{"formula": "In₃Al₈BiSb₁₂", "sg": "#1", "case": "(101) slab", "xc": "DFT (r2SCAN)", "specific surface energy [J/m^2]": 0.46}
{"formula": "TaV₃C", "sg": "#62", "case": "(101) slab", "xc": "DFT (r2SCAN)", "specific surface energy [J/m^2]": 3.10}
{"formula": "Ta6W3Mo", "sg": "P21/m", "case": "(010) surface", "xc": "DFT (r2SCAN)", "specific surface energy [J/m^2]": 2.92}
{"formula": "Ta₂GeC", "sg": "#194", "case": "(10-12) slab", "xc": "DFT (r2SCAN)", "specific surface energy [J/m^2]": 2.28}
{"formula": "Li₂ZnF₄", "sg": "#91", "case": "(100) slab", "xc": "DFT (r2SCAN)", "specific surface energy [J/m^2]": 0.70}
{"formula": "ZrRuSi", "sg": "#189", "case": "(20-21) slab", "xc": "DFT (PBEsol)", "specific surface energy [J/m^2]": 2.37}
{"formula": "Na2SnO2", "sg": "P-1", "case": "(011) surface", "xc": "r²SCAN+rVV10", "specific surface energy [J/m^2]": 0.30}
{"formula": "Ni₇PdSi₈", "sg": "#2", "case": "(02-1) slab, spin polarisation off", "xc": "DFT (r2SCAN)", "specific surface energy [J/m^2]": 1.82}
{"formula": "Y₃Pt₂Zn₃", "sg": "#63", "case": "(041) slab", "xc": "DFT (r2SCAN)", "specific surface energy [J/m^2]": 1.14}
{"formula": "In2Si2O7", "sg": "C2/m", "case": "(110) surface", "xc": "r²SCAN+rVV10", "specific surface energy [J/m^2]": 1.18}
{"formula": "defect chalcopyrite CdAl₂Te₄", "case": "(102) slab", "xc": "DFT (r2SCAN)", "specific surface energy [J/m^2]": 0.43}
{"formula": "Hf₃Zr₂Si₄", "sg": "#14", "case": "(30-2) slab", "xc": "DFT (r2SCAN)", "specific surface energy [J/m^2]": 2.07}